Calculations on cubic Ta$_2$MoFe (space group Fm$\bar{3}$m) with MACE-MPA-0 (machine-learned potential) yield a heat of formation of -0.2 eV/atom.
Calculations on BaTeWO6 (space group P3) with DD-r2SCANH yield a theoretical band-gap energy of 5.3 eV.
Calculations on rhombohedral AgCu$_6$ (space group R$\bar{3}$m) with MACE-MPA-0 (machine-learned potential) yield a volume per atom of 13 Å³/atom.
With HSE06@PBE, we obtain for orthorhombic distrontium germanide (space group Pnma) a theoretical band-gap energy of 0.8 eV.
With HSE06 hybrid DFT, we obtain for tetragonal Hg$_2$Mg$_2$S$_3$Te (space group P4mm) (on the lattice of Hg2Cd2S3Te) a theoretical band-gap energy of 0.0 eV.
Calculations on monoclinic C$_{14}$H$_8$N$_2$ (space group P2$_1$) with DFT-LDA (remark: doubtful: this method may have relaxed the cell to another structure than the given one) yield an electron effective mass of 2.28 m0.
Calculations on monoclinic BaHfAs$_2$O$_8$ (space group C2/m) with LAK (remark: doubtful: it includes the strain energy of another functional's geometry) yield a heat of formation of -2.5 eV/atom.
With SevenNet-0 (machine-learned potential), we obtain for Fe6GaAl (space group P4/mmm) an elastic constant C$_{44}$ of 103.3 GPa and a Poisson's ratio (Voigt–Reuss–Hill average) of 0.350.
Calculations on tetragonal InBi (indium bismuthide) (space group P4/mmm) (at 1 GPa) with r2SCAN meta-GGA yield an electronic density of states near the Fermi level (within about 0.2 eV) of 0.547 states/eV per atom.
Calculations on monoclinic PNO$_2$F$_6$ (space group C2/m) with HSE06+D3 yield a theoretical minimum direct energy gap of 5.753 eV.
With PET-MAD-S 1.6 (machine-learned potential), we obtain for orthorhombic Pb$_2$Sn$_4$ZnCdTe$_8$ (space group Fmmm) a heat of formation of -0.3 eV/atom.
With DFT (PBEsol), we obtain for monoclinic RbKOsO$_2$F$_4$ (space group Cm) (at 12 GPa) a volume per atom of 13 Å³/atom.